Simulation summary

Task: estimate the r2SCAN+rVV10 result for Ca- and Nb-codoped o-HfO2 (Pca2₁), Ca at 3.12% and Nb at 6.25% of the cation sublattice (stress-free, one quasi-random Hf29Nb2CaO64 cell).
Answer: mass density 10.067 g/cm³ and effective polar vibrational mode frequency 307 cm-1

Q: What does r2SCAN+rVV10 give for tetragonal (P42/nmc) Hf0.5Zr0.5O2 with Gd on 6.25% of the cation sites and compensating vacancies on 1.56% of the O sites (clamped to the polar phase's (111) plane at 0% biaxial strain, in its own lowest orientation, one quasi-random Hf15Zr15Gd2O63 cell) (remark: the tetragonal cell is distorted, and is tetragonal only on average)?
A: The mass density is 8.255 g/cm³ and the effective polar vibrational mode frequency is 233 cm-1.

Q: What does r2SCAN+rVV10 give for monoclinic (P21/c) ZrO2 (clamped to the polar phase's (111) plane at +2% biaxial strain, in its own lowest orientation)?
A: The mass density is 6.030 g/cm³ and the effective polar vibrational mode frequency is 340 cm-1.

Q: What does r2SCAN+rVV10 give for monoclinic P21/c ZrO2 co-doped with Y (3.12%) and Nb (3.12%) on the cation sublattice (stress-free, one quasi-random Zr30YNbO64 cell)?
A: The mass density is 5.835 g/cm³ and the effective polar vibrational mode frequency is 345 cm-1.

Q: What does r2SCAN+rVV10 give for Y-doped wurtzite GaN with Y on 33.3% of cation sites ((0001) film at +2% biaxial strain, one quasi-random Ga32Y16N48 cell)?
A: The mass density is 5.551 g/cm³, the effective polar phonon frequency for E ⊥ c is 460 cm-1 and the effective frequency of polar phonons polarised along c is 371 cm-1.

Task: estimate the r2SCAN+rVV10 result for Sm-substituted m-phase ZrO2 (P21/c) with a Sm cation fraction of 12.5% and a compensating O-vacancy fraction of 3.12% (stress-free, one quasi-random Zr28Sm4O62 cell).
Answer: mass density 5.979 g/cm³ and effective polar vibrational mode frequency 332 cm-1

Q: What does r2SCAN+rVV10 give for polar orthorhombic (Pca21) ZrO2 with In on 6.25% of the cation sites and compensating vacancies on 1.56% of the O sites ((111) film at -2% biaxial strain, one quasi-random Zr30In2O63 cell)?
A: The mass density is 6.186 g/cm³ and the effective polar vibrational mode frequency is 312 cm-1.

Task: estimate the r2SCAN+rVV10 result for amorphous Hf2Si2O5N2 (remark: a learned potential made the glass).
Answer: mass density 6.31 g/cm³

Task: estimate the r2SCAN+rVV10 result for HfO2:Ca (Pca2₁, 6.25% cation-site substitution, 3.12% of O sites vacant for charge balance) (stress-free, one quasi-random Hf30Ca2O62 cell).
Answer: mass density 9.967 g/cm³ and effective polar vibrational mode frequency 305 cm-1

Task: estimate the r2SCAN+rVV10 result for HfO2:Ce (Pca2₁, Ce on 25% of cation sites) (stress-free, one quasi-random Hf24Ce8O64 cell).
Answer: mass density 9.484 g/cm³ and effective polar vibrational mode frequency 272 cm-1

Task: estimate the r2SCAN+rVV10 result for t-phase (P42/nmc) ZrO2 with Al and Ti dopants on 12.5% and 6.25% of the cation sites and compensating vacancies on 3.12% of the O sublattice (stress-free, one quasi-random Zr26Al4Ti2O62 cell) (remark: the tetragonal cell is distorted, and is tetragonal only on average).
Answer: mass density 5.586 g/cm³ and effective polar vibrational mode frequency 256 cm-1

Task: estimate the r2SCAN+rVV10 result for t-phase (P42/nmc) ZrO2 with La and Y dopants on 6.25% and 6.25% of the cation sites and compensating vacancies on 3.12% of the O sublattice (stress-free, one quasi-random Zr28La2Y2O62 cell).
Answer: mass density 6.057 g/cm³ and effective polar vibrational mode frequency 243 cm-1